First-principles data

[HISS] C interstitial near the SiO2/4H-SiC(1-100) interface, 3.9 Å into the 4H-SiC from interface 1, bonded to 1 C + 2 Si at charge +2, bonded to 1 C + 3 Si at charge -2 (remark: one site in one model; shallow levels aren't counted): stable charge state in the p-type limit (EF at the top of the 4H-SiC valence band) = 2 e, stable charge q for a Fermi energy at the 4H-SiC conduction-band edge = -2 e
[RPBE//rev-vdW-DF2] surface reaction NH(ads) → H(ads) + N(ads) on Rh(111) (remark: not checked against measurements): ΔEr (each adsorbed species calculated separately) = 0.13 eV